compound; space group; functional; result
HfGa; Cmcm; r²SCAN; "Hf 5d projected DOS at the Fermi level (states/eV per Hf atom) 0.76; Ga 4s projected DOS at the Fermi level (states/eV per Ga atom) 0.004; Ga 4p projected DOS at the Fermi level (states/eV per Ga atom) 0.12"
Sr₃Al₂Si₂; Immm; r²SCAN; "Sr 4d projected DOS at the Fermi level (states/eV per Sr atom) 0.35; Al 3p projected DOS at the Fermi level (states/eV per Al atom) 0.21; Si 3p projected DOS at the Fermi level (states/eV per Si atom) 0.13"
KCuFeCl₅; C2/c; r²SCAN+U+rVV10; magnetic moment 0.62 μ_B/atom
Ca₅Au₅Zn₂; C2/m; r²SCAN; formation energy per atom -0.69 eV/atom